{"compound": "HfRh3", "space_group": "Pm-3m", "method": "PBEsol", "wavenumber of the lowest-lying optical phonon at the Brillouin zone centre (negative if imaginary) [cm^-1]": 135.4}